Computed values

At the r²SCAN+rVV10 level, a Ga atom (bonded to 2 C and Cl, and to O of the surface) of intact adsorbed GaMe2Cl on α-cristobalite SiO2(101) with 4.9 single silanols per nm² (coverage 0.61 per nm²) shows a bond length Ga-C of 1.94 Å, a bond length Ga-Cl of 2.28 Å, a bond length Ga-O (to the surface) of 2.13 Å and a height above the adsorbate-free surface's top heavy atom of 1.6 Å.